Calculated properties

| crystal | system | method | remark | result |
|---|---|---|---|---|
| *HCOOH → *HCOO + *H on CO*-precovered Ru(0001), 5.9 CO* nm⁻² | A = 1.02 nm² | harmonic transition-state theory on optB88-vdW//rev-vdW-DF2 | the same calculation in rev-vdW-DF2 missed its lab check on clean surfaces' barriers | lg(k_fwd/s⁻¹) at 200 °C 11.5; lg(k_fwd/s⁻¹) at 300 °C 11.8; lg(k_fwd/s⁻¹) at 400 °C 12.1; log₁₀(k_−1/s⁻¹), reverse step, per site with θ = 1 for each reacting adsorbate, T = 300 °C 2.9 |
| HCOOH* → HCOO* + H* on Ir(111) precovered with 7.8 Cl/nm² | A = 1.03 nm² | harmonic transition-state theory on RPBE//rev-vdW-DF2 | the search may have missed a lower arrangement of the layer | lg(k_fwd/s⁻¹) at 200 °C -8.0; lg(k_fwd/s⁻¹) at 300 °C -4.7; lg(k_fwd/s⁻¹) at 400 °C -2.5; log₁₀(k_−1/s⁻¹), reverse step, per site with θ = 1 for each reacting adsorbate, T = 300 °C 7.0; log10(sr) at 300 °C, with sr the reactive sticking coefficient without blocking by the layer -21.0 |
| reaction MoH2(EtCp)2* + H* → MoH2(EtCp)* + EtCpH* on Mo(110) | EtCpH: 1-ethylcyclopentadiene | harmonic transition-state theory on optB88-vdW//rev-vdW-DF2 | the same calculation in rev-vdW-DF2 missed its lab check on barriers; an adsorbate's ring lies on the surface, and has nearly left its metal; a much lower path may exist; only an estimate, as no saddle converged | 200 °C forward rate constant per site at unit coverages, log10(k/s⁻¹) -11.5; 300 °C forward rate constant per site at unit coverages, log10(k/s⁻¹) -7.1; 400 °C forward rate constant per site at unit coverages, log10(k/s⁻¹) -4.1 |
| reaction Zr(CH3O)(MeCp)2(CH3)* → Zr(CH3O)(MeCp)2* + CH3* on Al-terminated D023-ZrAl3(110) | - | harmonic transition-state theory on rev-vdW-DF2 | this method missed its lab check on barriers | lg(k_fwd/s⁻¹) at 200 °C 8.7; lg(k_fwd/s⁻¹) at 300 °C 9.4; lg(k_fwd/s⁻¹) at 400 °C 10.0; log₁₀(k_−1/s⁻¹), reverse step, per site with θ = 1 for each reacting adsorbate, T = 300 °C 1.5; log10 of the probability of reaction per surface impingement from the gas at 300 °C -0.2 |
| reaction Ni(iPr-amd)2* → Ni(iPr-amd)* + iPr-amd* on Al/Ni-terminated NiAl(110) precovered with 4.9 C2H5 per nm² | 1.64 nm² cell, iPr-amd: N,N'-diisopropylacetamidinate | harmonic transition-state theory on optB88-vdW//rev-vdW-DF2 | the same calculation in rev-vdW-DF2 missed its lab check on clean surfaces' barriers; the barrier may be too high, as the path starts above the reactants' lowest state; may be too fast, as any rise to the separated fragments isn't counted | lg(k_fwd/s⁻¹) at 200 °C -19.5; lg(k_fwd/s⁻¹) at 300 °C -13.8; lg(k_fwd/s⁻¹) at 400 °C -9.9; log10(sr) at 300 °C, with sr the reactive sticking coefficient without blocking by the layer -21.7 |
| the reaction BH3* → BH2* + H* on Rh(100) | - | harmonic transition-state theory on RPBE//rev-vdW-DF2 | - | lg(k_fwd/s⁻¹) at 200 °C 13.0; lg(k_fwd/s⁻¹) at 300 °C 13.1; lg(k_fwd/s⁻¹) at 400 °C 13.1; log₁₀(k_−1/s⁻¹), reverse step, per site with θ = 1 for each reacting adsorbate, T = 300 °C 8.9; log10 of the probability of reaction per surface impingement from the gas at 300 °C 0.0 |
| the reaction MoH2Cp2* → MoH2(cyclo[CCHCHCHCH])(Cp)* + H* on Si-terminated tetragonal MoSi2(112) precovered with 3.6 N(CH3)2 per nm² | 1.65 nm² cell | harmonic transition-state theory on optB88-vdW//rev-vdW-DF2 | the same calculation in rev-vdW-DF2 missed its lab check on clean surfaces' barriers; may be too fast, as any rise to the separated fragments isn't counted | lg(k_fwd/s⁻¹) at 200 °C -4.1; lg(k_fwd/s⁻¹) at 300 °C -1.4; lg(k_fwd/s⁻¹) at 400 °C 0.6; log10(sr) at 300 °C, with sr the reactive sticking coefficient without blocking by the layer -13.7 |
| reaction Al(N(CH3)2)2Cl* → Al(N(CH3)2)Cl* + N(CH3)2* on Al/Cu-terminated η2-CuAl(001) (axes b < c < a) | - | harmonic transition-state theory on optB88-vdW//rev-vdW-DF2 | the same calculation in rev-vdW-DF2 missed its lab check on barriers; the barrier may be too low, as DFT didn't follow the whole path | lg(k_fwd/s⁻¹) at 200 °C 1.9; lg(k_fwd/s⁻¹) at 300 °C 4.0; lg(k_fwd/s⁻¹) at 400 °C 5.4; log₁₀(k_−1/s⁻¹), reverse step, per site with θ = 1 for each reacting adsorbate, T = 300 °C 6.6; log10 of the probability of reaction per surface impingement from the gas at 300 °C 0.0 |
| reaction Cu(hfac)(cod)* → Cu(CF3C(O)CC(CF3)O)(cod)* + H* on Al-terminated θ-CuAl2(001) precovered with 1.6 hfac per nm² | 1.83 nm² cell, cod: 1,5-cyclooctadiene, hfac: hexafluoroacetylacetonate | harmonic transition-state theory on RPBE//rev-vdW-DF2 | the surface itself rearranges; the layer rearranges into a higher form than its reference, and a lower one may exist; an adsorbed state may be short-lived; it may split as it lands; may be too fast, as any rise to the separated fragments isn't counted; the reactant is unbound in this method, so this means little | lg(k_fwd/s⁻¹) at 200 °C -9.9; lg(k_fwd/s⁻¹) at 300 °C -5.8; lg(k_fwd/s⁻¹) at 400 °C -2.9 |
| the reaction Ni(PF3)4* → Ni(PF3)3* + PF3* on Ni/Si-terminated NiSi(111) precovered with 1.9 PF3 per nm² | 1.54 nm² cell | harmonic transition-state theory on r2SCAN+rVV10//rev-vdW-DF2 | the same calculation in rev-vdW-DF2 missed its lab check on clean surfaces' barriers; may be too fast, as any rise to the separated fragments isn't counted | lg(k_fwd/s⁻¹) at 200 °C 1.0; lg(k_fwd/s⁻¹) at 300 °C 2.8; lg(k_fwd/s⁻¹) at 400 °C 4.1; log10(sr) at 300 °C, with sr the reactive sticking coefficient without blocking by the layer -7.5 |
| the reaction Ru(dmbd)(CO)3* → Ru(CH3C(CH2)C(CH2)CH2)(CO)3* + H* on Al-terminated RuAl(100) precovered with 16.1 H per nm² | 1.61 nm² cell, dmbd: 2,3-dimethylbutadiene | harmonic transition-state theory on optB88-vdW//rev-vdW-DF2 | the same calculation in rev-vdW-DF2 missed its lab check on clean surfaces' barriers; may be too fast, as any rise to the separated fragments isn't counted | lg(k_fwd/s⁻¹) at 200 °C 5.6; lg(k_fwd/s⁻¹) at 300 °C 6.9; lg(k_fwd/s⁻¹) at 400 °C 7.7; log10(sr) at 300 °C, with sr the reactive sticking coefficient without blocking by the layer 0.0 |
| surface reaction CHCHCHCHCHC_ads → CHCCHCHCHC_ads + H_ads on single-crystal Pt(111) | - | harmonic transition-state theory on r2SCAN+rVV10//rev-vdW-DF2 | the same calculation in rev-vdW-DF2 missed its lab check on barriers | lg(k_fwd/s⁻¹) at 200 °C 3.7; lg(k_fwd/s⁻¹) at 300 °C 5.5; lg(k_fwd/s⁻¹) at 400 °C 6.9; log₁₀(k_−1/s⁻¹), reverse step, per site with θ = 1 for each reacting adsorbate, T = 300 °C 3.1 |
| surface reaction Si2Cl6(ad) → SiCl2SiCl3(ad) + Cl(ad) on the Si termination of C54-TiSi2(111) in the presence of 5.1 preadsorbed I atoms per nm² | A = 1.36 nm² | harmonic transition-state theory on rev-vdW-DF2 | this method missed its lab check on clean surfaces' barriers; the layer rearranges into a higher form than its reference, and a lower one may exist; only an estimate, as no saddle converged; may be too fast, as any rise to the separated fragments isn't counted | lg(k_fwd/s⁻¹) at 200 °C -12.7; lg(k_fwd/s⁻¹) at 300 °C -8.4; lg(k_fwd/s⁻¹) at 400 °C -5.3; log10(sr) at 300 °C, with sr the reactive sticking coefficient without blocking by the layer -21.4 |
| step NbCl5* + H* → NbCl4* + HCl* on Si-terminated NbSi2(10-12) at a pre-existing H coverage of 9.8 per nm² | A = 1.53 nm² | harmonic transition-state theory on r2SCAN+rVV10//rev-vdW-DF2 | the same calculation in rev-vdW-DF2 missed its lab check on clean surfaces' barriers; the surface itself rearranges; the layer rearranges into a higher form than its reference, and a lower one may exist; may be too fast, as any rise to the separated fragments isn't counted | 200 °C forward rate constant per site at unit coverages, log10(k/s⁻¹) -4.4; 300 °C forward rate constant per site at unit coverages, log10(k/s⁻¹) -1.2; 400 °C forward rate constant per site at unit coverages, log10(k/s⁻¹) 1.0 |
| HfH(NH2)F* dissociation to HfH(NH2)* + F* on the HfN(100) surface exposing both Hf and N | - | harmonic transition-state theory on r2SCAN+rVV10//rev-vdW-DF2 | the same calculation in rev-vdW-DF2 missed its lab check on barriers | lg(k_fwd/s⁻¹) at 200 °C 1.2; lg(k_fwd/s⁻¹) at 300 °C 3.2; lg(k_fwd/s⁻¹) at 400 °C 4.6; log₁₀(k_−1/s⁻¹), reverse step, per site with θ = 1 for each reacting adsorbate, T = 300 °C 5.4 |
| reaction Sc(CH3)Cp2* + H* → ScCp2* + CH4* on Al/Sc-terminated Al3Sc(111) | - | harmonic transition-state theory on optB88-vdW//rev-vdW-DF2 | the same calculation in rev-vdW-DF2 missed its lab check on barriers; an adsorbate's ring lies on the surface, and has nearly left its metal; the barrier may be far too high, as the path may not begin at the reactant's lowest pose | 200 °C forward rate constant per site at unit coverages, log10(k/s⁻¹) -0.5; 300 °C forward rate constant per site at unit coverages, log10(k/s⁻¹) 2.1; 400 °C forward rate constant per site at unit coverages, log10(k/s⁻¹) 3.9 |
| the reaction Al(CH2CHCH2)(CH3)2* → Al(CH3)2* + CH2CHCH2* on Al-terminated Ni2Al3(10-11) | - | harmonic transition-state theory on RPBE//rev-vdW-DF2 | - | lg(k_fwd/s⁻¹) at 200 °C 12.9; lg(k_fwd/s⁻¹) at 300 °C 13.0; lg(k_fwd/s⁻¹) at 400 °C 13.1; log₁₀(k_−1/s⁻¹), reverse step, per site with θ = 1 for each reacting adsorbate, T = 300 °C 8.7; log10 of the probability of reaction per surface impingement from the gas at 300 °C 0.0 |
| CH3CCHCCH3* dissociation to CH3CCHCCH2* + H* on the CoSi2(110) surface exposing both Co and Si | - | harmonic transition-state theory on r2SCAN+rVV10//rev-vdW-DF2 | the same calculation in rev-vdW-DF2 missed its lab check on barriers | lg(k_fwd/s⁻¹) at 200 °C 2.8; lg(k_fwd/s⁻¹) at 300 °C 4.5; lg(k_fwd/s⁻¹) at 400 °C 5.7; log₁₀(k_−1/s⁻¹), reverse step, per site with θ = 1 for each reacting adsorbate, T = 300 °C 6.3 |
| the reaction HfF2* → HfF* + F* on Si-terminated HfSi(210) (axes b < c < a) | - | harmonic transition-state theory on rev-vdW-DF2 | this method missed its lab check on barriers; the barrier may be too low, as DFT didn't follow the whole path | lg(k_fwd/s⁻¹) at 200 °C -3.4; lg(k_fwd/s⁻¹) at 300 °C -0.4; lg(k_fwd/s⁻¹) at 400 °C 1.7; log₁₀(k_−1/s⁻¹), reverse step, per site with θ = 1 for each reacting adsorbate, T = 300 °C 6.7 |
| Ni–CH3N(CH3)CH2CHN(CH3)CH3 bond cleavage in adsorbed Ni(CH3N(CH3)CH2CHN(CH3)CH3) on Ni(111), with both fragments staying adsorbed | - | harmonic transition-state theory on RPBE//rev-vdW-DF2 | - | lg(k_fwd/s⁻¹) at 200 °C -4.3; lg(k_fwd/s⁻¹) at 300 °C -1.6; lg(k_fwd/s⁻¹) at 400 °C 0.3; log₁₀(k_−1/s⁻¹), reverse step, per site with θ = 1 for each reacting adsorbate, T = 300 °C 9.4 |